Simulation summary

a-HfO₂ with a surface OH coverage of 6.7 per nm², reaction [CH3S]* + HfCl4 → Cl* + [CH3S]HfCl3 at a full inhibitor layer of methanethiol (bound by MeSH + OH* → CH3S* + H2O; 3.3 per nm²), less one molecule per cell,, 1.19 nm² cell, gas at 10 Pa
functional: transition-state theory on HSE06-D3(BJ)//r2SCAN+rVV10
remark: not checked against measurements; in the adsorbed product the ligand only bridges to the surface; one patch of a glass that a learned potential made; with estimated vibrations
Arrhenius activation energy of desorption of the gaseous product (250 °C): 1.82 eV
log10 of the rate constant of desorption of the gaseous product in s⁻¹ (250 °C): 1.6

a-SiO₂ with a surface OH coverage of 4.1 per nm², reaction [C2H3O2]* + CoCp(CO)2 → [C2H3O2]Co(C5H5)(CO)* + CO (CoCp(CO)2 = dicarbonyl(cyclopentadienyl)cobalt) at a full inhibitor layer of acetic acid (bound by AcOH + OH* → C2H3O2* + H2O; 3.4 per nm²), less one molecule per cell,, 1.45 nm² cell, gas at 10 Pa
functional: transition-state theory on r2SCAN+rVV10
remark: not checked against measurements; a structure isn't fully relaxed; one patch of a glass that a learned potential made; the slab has a lower form; with estimated vibrations
Arrhenius activation energy of desorption of the gaseous product (250 °C): 0.22 eV
log10 of the prefactor of desorption of the gaseous product in s⁻¹ (250 °C): 14.8
log10 of the rate constant of desorption of the gaseous product in s⁻¹ (250 °C): 12.7